- KNbO2 (P63/mmc): r²SCAN, averaged at 300 K mean hole mass 0.65 mₑ
- indium monotelluride (P6_3/mmc): r²SCAN+rVV10, averaged at 300 K mean hole mass 0.26 mₑ [experimental value: InTe (tetragonal, I4/mcm): hole mass = 0.26 m_e]
- BaNaP (P-62m): a calculation of effective masses (r²SCAN on HSE06's structure, without spin-orbit coupling) mean hole mass 0.45 mₑ, density-of-states mass of the electrons 0.47 mₑ, electron mass in the lightest direction 0.24 mₑ, electron mass in the heaviest direction 0.75 mₑ, electrons' distance to the next band at their edge 0.46 eV, density-of-states mass of the holes 0.56 mₑ
- InPb2SbO6 (R3): r²SCAN, averaged at 300 K mean hole mass 2.03 mₑ
- BiBaNa (Pnma): a calculation of effective masses (r²SCAN on HSE06+D3's structure, without spin-orbit coupling) mean hole mass 0.46 mₑ, density-of-states mass of the electrons 0.44 mₑ, electron mass in the lightest direction 0.17 mₑ, electron mass in the heaviest direction 0.87 mₑ, electrons' distance to the next band at their edge 0.44 eV, density-of-states mass of the holes 0.49 mₑ
- Cu2GaAlSe4 (I-4): r²SCAN, averaged at 300 K mean hole mass 0.81 mₑ
- cadmium sulfide (P3m1): a calculation of effective masses (r²SCAN on HSE06+D3's structure, without spin-orbit coupling) mean hole mass 1.29 mₑ, density-of-states mass of the electrons 0.16 mₑ, electron mass in the lightest direction 0.16 mₑ, electron mass in the heaviest direction 0.19 mₑ, electrons' distance to the next band at their edge 1.09 eV, density-of-states mass of the holes 2.55 mₑ [experimental value: CdS (P63mc): hole mass = 0.8 m_e (300 K); CdS (phase not stated): electron mass = 0.2 m_e (isotropic)]
- Pt3Cs2Se4 (Fmmm): r²SCAN+rVV10, averaged at 300 K mean hole mass 0.93 mₑ
- Ge2SiH (P1): r²SCAN+rVV10, averaged at 300 K mean hole mass 0.46 mₑ
- KMnBi (P4/nmm): r²SCAN+rVV10, averaged at 300 K mean hole mass 0.67 mₑ
- CrAcS3 (Imma): r²SCAN+rVV10, averaged at 300 K mean hole mass 0.45 mₑ
- ordered Ba0.5Sr0.5O (R-3m): r²SCAN, averaged at 300 K mean hole mass 1.94 mₑ